First-principles data

| compound | case | method | remark | result |
|---|---|---|---|---|
| non-crystalline InGaZnO₄ | O atom (bonded to 1 In and 2 Ga; 1.86 Å from the defect) at interstitial H (charge +1; as a hydroxyl; nearest metals Ga at 2.4 Å, Ga at 2.6 Å, In at 2.7 Å, In at 2.8 Å and In at 2.8 Å) | r2SCAN meta-GGA | not checked against measurements; a learned potential made the glass; without the cell's charged background, about 0.2 eV higher per unit of positive charge; with the core hole its sign may differ | initial-state O 1s core-level binding energy shift relative to the O average in the defect-free film 0.36 eV; change in the atom's initial-state O 1s binding energy on introducing the defect 0.33 eV |
| amorphous SiO2 with 4.1 OH per nm² | etch step (*O)3SiF + SF4(g) → (*O)2SiF2 + *OSF3 (SF4 breaking the Si-O back bond), at the Si that starts bonded to F at 1.58, O at 1.60, O at 1.61 and O at 1.63 Å, whose 1.60 Å bond breaks, 1.45 nm² cell | HSE06-D3(BJ)//r2SCAN+rVV10 with a ωB97M-V cluster correction | r2SCAN+rVV10 missed its lab check on barriers; one patch of a glass that a learned potential made; one site of one small amorphous model; the reference surface relaxed to a lower form; the surface is metastable, as it has a lower form | E(TS) − E(adsorbed reactants) 0.98 eV; transition-state energy relative to the separated reactants 0.46 eV; reverse activation barrier 0.17 eV; largest energy rise from any state to a later one on the reaction profile (overall barrier) 0.99 eV |